Computed values

compound; functional; remark; activation barrier from the adsorbed reactant [eV]
CH₃CHCH₃(ads) → CH₃CCH₃(ads) + H(ads) on the W(110) surface; rev-vdW-DF2; this method missed its lab check; 0.39
surface decomposition of SiHCl₂* to SiCl₂* + H* on the Si termination of Mo₃Si(110); r2SCAN+rVV10//rev-vdW-DF2; the same calculation in rev-vdW-DF2 missed its lab check; 0.36